DFT results

Calculations on HfTaC2 (P4/nmm) with r2SCAN+rVV10 yield a highest plasma frequency of any direction of 5.99 eV and a difference between the highest and the lowest plasma frequency of 1.40 eV.

With r2SCAN+rVV10, we obtain for tetragonal Sr7Tl6I2 (#139) a highest plasma frequency of any direction of 4.94 eV and a difference between the highest and the lowest plasma frequency of 4.26 eV.

With r2SCAN+rVV10, we obtain for tetragonal LaRh2Ga2 (#129) a highest plasma frequency of any direction of 4.20 eV and a difference between the highest and the lowest plasma frequency of 1.47 eV.

Calculations on hexagonal Pr2PtSi3 (#191) with r2SCAN+rVV10 yield a highest plasma frequency of any direction of 3.40 eV and a difference between the highest and the lowest plasma frequency of 0.04 eV.

With r2SCAN+rVV10, we obtain for Cs2Au3Zn3 (P3m1) a highest plasma frequency of any direction of 5.02 eV and a difference between the highest and the lowest plasma frequency of 3.76 eV.

Calculations on BaZr2Se4 (P21/m) with r2SCAN+rVV10 yield a highest plasma frequency of any direction of 3.41 eV and a ratio of the middle to the lowest plasma frequency of 2.9.

With r2SCAN+rVV10, we obtain for rhombohedral Li5Al6H4 (#166) a highest plasma frequency of any direction of 7.07 eV and a difference between the highest and the lowest plasma frequency of 6.54 eV.

Calculations on rhombohedral NiTe (#166) with r2SCAN+rVV10 yield a highest plasma frequency of any direction of 5.98 eV and a difference between the highest and the lowest plasma frequency of 1.66 eV.

Calculations on monoclinic BaAc3Au4 (#6) with r2SCAN+rVV10 yield a highest plasma frequency of any direction of 3.13 eV and a difference between the highest and the lowest plasma frequency of 0.27 eV.

Calculations on hexagonal La2Pt2I (#194) with r2SCAN+rVV10 yield a highest plasma frequency of any direction of 2.68 eV and a ratio of the middle to the lowest plasma frequency of 1.2.

Calculations on NdNiSb (P63/mmc) with r2SCAN+rVV10 yield a highest plasma frequency of any direction of 3.10 eV and a difference between the highest and the lowest plasma frequency of 1.16 eV.

Calculations on hexagonal MoTeSe2 (#187) with r2SCAN+rVV10 yield a highest plasma frequency of any direction of 6.32 eV and a mean plasma frequency within the layers of 6.32 eV.